First-principles data

| formula | symmetry | method | density of states within about 0.2 eV of the Fermi level [states/eV per atom] | spin polarisation near the Fermi level [%] | largest spin moment on one atom [μB] |
|---|---|---|---|---|---|
| ZnIrF6 | R-3 | PBEsol | 0.839 | -96.72 | 0.681 |